First-principles data

AgNi2VS4 (P-42m); v2-sregTM (remark: doubtful: the average over energy may be far from the value at the Fermi level itself, and can even change the other way); density of states within about 0.2 eV of the Fermi level: 0.607 states/eV per atom